{"compound": "MgMn₂(PO₄)₂F₂", "space_group": "P1̄", "method": "r2SCAN+U shifted to the HSE06 gap", "refractive index in the long-wavelength limit": 1.75, "electronic part of the relative permittivity (εel)": 3.07, "index of refraction at 589 nm": 1.80, "long-wavelength refractive-index anisotropy": 0.200, "Δn at 589 nm": 0.241, "Abbe number Vd": 19}